Computed values

Calculations on ZrO2 [P42/nmc] with TPSSh yield a calculated largest energy gap near the Fermi level of 5.118 eV and a calculated energy gap between occupied and unoccupied states of 5.118 eV. In experiments on it, the band gap is 5.8 eV (tetragonal).